- c-elemental silicon, Cl-Sb pair (Clᵢ–Sb_Si), charge 0, C1 symmetry, atom: the defect's Cl, with 1 Si and 1 Sb as neighbours: DFT-r2SCAN (remark: may depend on the cell's size and k-points) Si-Cl-Sb angle 146 °